Calculated properties

ZrNH(110) surface (No. 216), d_slab = 3.5 Å
functional: DFT-PBEsol
E_vac − E_VBM: 5.1 eV

NaGaSi(11-20) surface (No. 194), d_slab = 8.2 Å
functional: r²SCAN+D3(BJ)
calculated VBM–CBM gap: 0.6 eV

TiMo2NbS8 (No. 44)
functional: DFT-r2SCAN
electronic DOS in a window of about ±0.4 eV centered on the Fermi energy: 0.192 states/eV per atom
spin polarisation in the vicinity of the Fermi level: 29.71 %
highest spin moment of any atom: 0.407 Bohr magnetons

SrNi2ZnF8(010) surface (No. 65), d_slab = 10.5 Å
functional: DFT-r2SCAN
conduction band minimum below the vacuum level: 3.9 eV

CsRbH2Br3Cl (No. 5)
functional: DFT-HSE06
Debye temperature ΘD from the average sound velocity: 123.9 K

Sc3In3Ga2N8 (No. 8), neutral point defect V_N (site 5 of 8), 48 atoms per supercell, pure elements as reference
functional: r²SCAN+D3(BJ)+SOC
remark: doubtful: it includes the strain energy of another functional's geometry
E_f: 2.9 eV

Y6PdNi (No. 26)
functional: HSEsol
calculated energy of the lowest unoccupied state relative to the highest occupied state: 0.000 eV

Zr4CuC2N(11-20) surface (No. 166), d_slab = 4.9 Å
functional: DFT (LDA)
electronic DOS in a window of about ±0.2 eV centered on the Fermi energy: 0.553 states/eV per atom